Computed values

[DFT (r2SCAN)] hexagonal Pt2Sn3 in P6_3/mmc, Ru_Sn (10-fold site), dopant: Ru, 5.56%: unit cell dimension a = 4.331 angstrom, lattice parameter c = 13.12 angstrom, mean dopant-site bond length (CN = 10) = 2.973 angstrom, atomic volume change ΔΩ/Ω0 = -1.343 %
[DFT (PBEsol)] Au3In2Sn in P21/m: unit cell dimension a = 8.379 angstrom, unit-cell parameter b = 3.815 angstrom, lattice parameter c = 8.945 angstrom, mass per unit volume = 12.13 g cm⁻³, nearest-neighbor distance averaged over all atoms = 2.771 angstrom, β angle of the conventional unit cell = 115.9 deg
[DFT (r2SCAN)] hexagonal La2IrGe3 in P6/mmm: unit cell dimension a = 8.548 angstrom, lattice parameter c = 4.354 angstrom
[DFT (r2SCAN)] Ge4SeTe3 in Cm, Sb substituting for Te (site 2 of 2), 1 in 9: unit cell dimension a = 12.01 angstrom, unit-cell parameter b = 8.123 angstrom, lattice parameter c = 4.372 angstrom, mean dopant-site bond length (CN = 6) = 2.932 angstrom, atomic volume change ΔΩ/Ω0 = -1.452 %
[DFT (r2SCAN)] monoclinic InGa3P3Sb in Pm, Pb_In, 1/4 substitution: unit cell dimension a = 7.077 angstrom, unit-cell parameter b = 4.080 angstrom, lattice parameter c = 7.072 angstrom, mean dopant-site bond length (CN = 4) = 2.677 angstrom, atomic volume change ΔΩ/Ω0 = 1.558 %
[DFT (r2SCAN)] rhombohedral HfGe4SiN8 in R3m, C_N (next to 1 Si), 1/32 substitution: unit cell dimension a = 5.903 angstrom, lattice parameter c = 14.36 angstrom, mean separation between the doped site and its nearest neighbour (NN) = 1.879 angstrom, atomic volume change ΔΩ/Ω0 = 0.350 %
[r2SCAN+D3(BJ)] 2H beta-gallium selenide, Ta_Se, 1/16 substitution: unit cell dimension a = 3.759 angstrom, lattice parameter c = 15.37 angstrom, mean dopant-site bond length (CN = 3) = 2.669 angstrom, atomic volume change ΔΩ/Ω0 = -4.815 %
[r2SCAN+D3(BJ)] In6Ga2Se7S in P3m1: unit cell dimension a = 3.929 angstrom, lattice parameter c = 33.42 angstrom